Calculated properties

LiMnO₄Si (P2₁2₁2₁), element: Li by PBEsol with each end's own U, and no V -> mean voltage for removing all the Li, by PBEsol+U 5.58 V